DFT results

According to r2SCAN+rVV10, LaMgHg (P-62m, hexagonal) has a volume of 26.7 Å³ per atom.